Calculated properties

- WN2 (Fd-3m), (311) surface, ending in half a plane of N over W, from the bulk band edges: HSE06 ionization potential 5.88 eV